Computed values

At the DFT (r2SCAN) level, Tm4Zn5Ge6 (thulium zinc germanide) (Cmc21) shows a (ρλ)_max (worst transport axis) of 215 ×10⁻¹⁶ Ω m². According to DFT (r2SCAN), Cu2CrTi3S8 (copper chromium titanium sulfide) (R-3m) has a (ρλ)_max (worst transport axis) of 91.8 ×10⁻¹⁶ Ω m² and a transport spin polarization of 48 %. According to DFT (r2SCAN), Th2Fe2In intermetallic (Cmmm) has a (ρλ)_max (worst transport axis) of 29.4 ×10⁻¹⁶ Ω m². According to DFT (r2SCAN), VPt6Sb (vanadium platinum antimonide) (P4/mmm) has a (ρλ)_max (worst transport axis) of 18.7 ×10⁻¹⁶ Ω m² and a transport spin polarization of 34 %. At the DFT (r2SCAN) level, RuCuGa2 intermetallic (P4/mmm) shows a (ρλ)_max (worst transport axis) of 16.0 ×10⁻¹⁶ Ω m². According to DFT (r2SCAN), Ti3WRh2 (P4/mmm) has a (ρλ)_max (worst transport axis) of 22.6 ×10⁻¹⁶ Ω m². At the DFT (r2SCAN) level, Sc6GeAs2S3 (C2/m) shows a (ρλ)_max (worst transport axis) of 20.7 ×10⁻¹⁶ Ω m². At the DFT (r2SCAN) level, AgGa4Sn intermetallic (C2/m) shows a (ρλ)_max (worst transport axis) of 14.2 ×10⁻¹⁶ Ω m². At the DFT (r2SCAN) level, LaRhPd4 (Cmmm) shows a (ρλ)_max (worst transport axis) of 16.8 ×10⁻¹⁶ Ω m². According to DFT (r2SCAN), Mg4Rh2AgAu (R-3m) has a (ρλ)_max (worst transport axis) of 11.3 ×10⁻¹⁶ Ω m². At the DFT (r2SCAN) level, Pt2CuSn intermetallic (P4/mmm) shows a (ρλ)_max (worst transport axis) of 16.4 ×10⁻¹⁶ Ω m². At the DFT (r2SCAN) level, Ti4CSe5 (C2/m) shows a (ρλ)_max (worst transport axis) of 99.0 ×10⁻¹⁶ Ω m². According to r2SCAN+rVV10, Bi2Ag3GeTe6 (C2/m) has a (ρλ)_max (worst transport axis) of 39.3 ×10⁻¹⁶ Ω m². At the DFT (r2SCAN) level, ScNi2Cu (P4/mmm) shows a (ρλ)_max (worst transport axis) of 35.4 ×10⁻¹⁶ Ω m². According to DFT (r2SCAN), La2MgZn5 intermetallic (Cmcm) has a (ρλ)_max (worst transport axis) of 36.1 ×10⁻¹⁶ Ω m². At the DFT (r2SCAN) level, YCo9Si4 (yttrium cobalt silicide) (I4/mcm) shows a (ρλ)_max (worst transport axis) of 31.7 ×10⁻¹⁶ Ω m² and a transport spin polarization of 99 %.